## NaCuF4 (Cmc21)
r2SCAN shifted to the HSE06 gap results
index of refraction for a-polarized light (589 nm): 1.95
refractive index nb at 589 nm: 1.77
c-axis refractive index at 589 nm: 1.78

## monoclinic PaCrS4 (#15)
r²SCAN results
absolute value of the spin moment μS at the Cr site (SOC included): 2.68 μB
total spin moment M_spin with spin–orbit coupling (SOC): 3.00 μB per formula unit

## Y5Ni6 (Cmmm)
r²SCAN results
Fermi-level density of states: 0.71 per eV per atom

## tetragonal GaIr4Sc2Si3 (#115)
r²SCAN results
C11: 241 GPa
C12: 176 GPa
C13: 164 GPa
C33: 269 GPa
C44: 37.0 GPa
C66: 75.3 GPa